DFT results

compound; system; functional; remark; base-10 logarithm of the forward reaction rate constant in s⁻¹ at 200 °C; base-10 logarithm of the forward reaction rate constant in s⁻¹ at 300 °C; base-10 logarithm of the forward reaction rate constant in s⁻¹ at 400 °C; common logarithm of the reaction probability per surface collision from the gas phase at 300 °C, layer blocking not included
reaction Rh(hfac)(CO)2* → Rh(CO)2* + hfac* on Rh(211) precovered with 5.6 CO per nm²; 1.78 nm² cell, hfac: hexafluoroacetylacetonate; harmonic transition-state theory on r²SCAN+rVV10//rev-vdW-DF2; "the same calculation in rev-vdW-DF2 missed its lab check on clean surfaces' barriers; the barrier may be too high, as the path starts above the reactants' lowest state; DFT didn't follow the whole path; the slab's lower magnetic state isn't used; may be too fast, as any rise to the separated fragments isn't counted"; -0.6; 1.9; 3.6; 0.0